First-principles data

Q: What does rev-vdW-DF2 give for BuSH adsorbed on bare W(110) (coverage 0.88 per nm², intact) (remark: at best metastable, as a reacted form is lower in r2SCAN+rVV10)?
A: The shortest adsorbate–surface S–W distance is 2.44 Å.